First-principles data

| formula | experimental value | method | ρ<sub>calc</sub> [g/cm3] | formation energy ΔE<sub>cp</sub> relative to the most competing phases [meV/atom] | cohesion energy [eV/atom] |
|---|---|---|---|---|---|
| lautite (CuAsS) | CuAsS (lautite, Pna21): density 4.9 g/cm³ (measured) | r2SCAN | 4.90 | -12 | 3.48 |